Simulation summary

AuNi<sub>2</sub>Sn (I4/mmm) | PET-OMat-S (machine-learned potential) | incompressibility: 145 GPa